Simulation summary

At the DFT (PBE) level, AlScGaInO6 [No. 8] shows a volume per atom of 12 Å^3/atom.
At the DFT (PBE) level, Ga3As2Bi [I-4m2] shows an incompressibility of 49 GPa.